Computed values

crystal, space group, case, theory, remark, result
InAlZnO4, "R3m, #160", -, PBE, -, lattice constant a 3.290 Å; lattice constant c 25.92 Å; density 5.561 g/cm³; mean distance to the nearest neighbour 1.968 Å; mean distance from Al to its 5 nearest neighbours 1.899 Å
beta-Si3N4, -, "neutral silicon vacancy, 28-atom cell", r²SCAN, doubtful, largest spin moment on one atom 0.694 μB